r2SCAN predicts that a Σ7(123) grain boundary in Mo with O in hole 1 and O in hole 3 has a GB excess volume of 0.769 Å and a resistance-area product of 1.409 fΩ m².

r2SCAN predicts that a (10-11) grain boundary in Ru with B in hole 1, in a 2-fold cell has a GB excess volume of 0.329 Å and a resistance-area product of 0.544 fΩ m².

r2SCAN gives a Σ27(115) grain boundary in Rh with B in hole 1 a GB excess volume of 0.503 Å and a resistance-area product of 0.421 fΩ m².

r2SCAN gives a Σ5(310) grain boundary in Cu with a vacancy at the loose site in a 2-fold supercell a GB excess volume of 0.593 Å and a resistance-area product of 0.253 fΩ m².

r2SCAN predicts that the C-doped Cu Σ3(111) grain boundary (interstitial site 1, 3-fold supercell) has a GB excess volume of 0.303 Å and a resistance-area product of 0.533 fΩ m².

r2SCAN gives a (11-23) grain boundary in Ru with C in hole 1 and S in hole 2 and its roomy atom taken out a GB excess volume of 1.04 Å and a resistance-area product of 0.709 fΩ m².

r2SCAN predicts that a (10-11) grain boundary in ruthenium with carbon replacing the host atom at the more open site has a GB excess volume of 0.644 Å and a resistance-area product of 0.837 fΩ m².

r2SCAN predicts that the Mo Σ9(114) GB with interstitial C at site 1 has a GB excess volume of 0.436 Å and a resistance-area product of 1.107 fΩ m².